DFT-LDA run on In2Al4P3As3 (P3m1) (remark: doubtful: it includes the strain energy of another functional's geometry) finished: formation energy per atom = -0.40 eV per atom
HSE06 hybrid DFT run on HfSi (hafnium silicide) (Cmcm) finished: density of electronic states g(E) within roughly 0.2 eV on either side of the Fermi level = 0.185 states/eV per atom, average Fermi velocity = 6.452 10⁵ m/s
DFT (PBEsol) run on Fe2Si (iron silicide) (P-3m1), -0.5% biaxial strain in the (0001) plane (remark: without LO-TO splitting) finished: highest Γ-point phonon frequency = 381 1/cm
DFT (PBEsol) run on NaCdP (sodium cadmium phosphide) (P63/mmc) finished: formation energy per atom = -0.27 eV per atom
HSE06 hybrid DFT run on NaLiIn2Te4 (sodium lithium indium telluride) (I-4), +3% shear strain between [001] and [100] finished: calculated band gap Eg = 2.13 eV
GFN1-xTB (tight binding) run on zinc blende AlAs, -0.75% biaxial strain in the (110) plane finished: energy relative to the unstrained structure = 0.888 meV/atom, mean in-plane stress (negative in compression) = -0.888 GPa
HSE06 hybrid DFT run on HfTaTiSi6 (P2) finished: density of electronic states g(E) within roughly 0.2 eV on either side of the Fermi level = 0.220 states/eV per atom
HSE06 hybrid DFT run on LaY3Pd4O10 (Pm) (remark: doubtful: it includes the strain energy of another functional's geometry) finished: energy of mixing ΔE_mix (reference states: La2Pd2O5 and Y2Pd2O5, both in space group P42/m) = 6.682 meV/atom